DFT results

iron trigallide [P42/mnm], Be atom occupying a Ga lattice site (Be_Ga) (2-fold site), 1/24 substitution; HSE06; computed largest eigenvalue gap in the neighborhood of the Fermi level: 0.576 eV; computed energy gap between occupied and unoccupied states: 0.000 eV
CsNaHgTe2 [I-4m2]; HSE06; computed lowest direct bandgap: 1.143 eV; hole eff. mass (directional harmonic avg.): 0.335 m_0
CsFeS2O8 [P-3], neutral S vacancy (V_S), 36-atom host supercell; r2SCAN (remark: not the ground state; doubtful: two programs disagree under PBEsol); M_tot per cell: 15 Bohr magnetons
Ag5Cu2Au [Pmm2]; HSE06; electronic DOS in a window of about ±0.4 eV centered on the Fermi energy: 0.226 states/eV per atom